{"formula": "BiS2", "sg": "C2/m", "xc": "an optimally tuned hybrid (PBE-based, with a spin-orbit correction)", "computed excess of the least direct gap over the band gap, by the optimally tuned hybrid [eV]": 0.06}
{"formula": "CaFe2Co2", "sg": "I4/mmm", "xc": "DFT-r2SCAN", "volume [Å³ per atom]": 15.9}